| Compound | Space group | Method | Remark | Result | experimental value |
|---|---|---|---|---|---|
| HfSnO₄ | Cmmm | G0W0 with the Bethe-Salpeter equation (from r²SCAN) | - | theoretical E_g^opt (G0W0+BSE) 4.38 eV; lowest G₀W₀-BSE excitation energy at Q = 0 4.38 eV; theoretical binding energy of the exciton associated with the optical gap 0.27 eV | - |
| Sr₃Al₂O₆ | I4/mmm | G0W0 with the Bethe-Salpeter equation (from r²SCAN) | estimated for the indirect exciton, with the direct one at 3.92 eV | theoretical E_g^opt (G0W0+BSE) 3.73 eV | Sr3Al2O6 (Pa-3): band gap = 6.3 eV |